First-principles data

crystal & method & remark & shortest distance to an Cu atom at the transition state of the lowest-barrier hop [Å] & zTS − z_top(clean) for the lowest-barrier hop [Å] & Bader charge in the transition state (TS) of the easiest hop [e] & unsigned Hirshfeld spin moment of the adatom in the transition state for the easiest hop [μ_B] \\
\hline
isolated W adatom on Cu(100) whose top layer contains Ni at a fraction of 1/4 & r2SCAN+rVV10 & functionals disagree on its spin; the added element's arrangement is assumed & 2.38 & 1.83 & 0.26 & 3.75 \\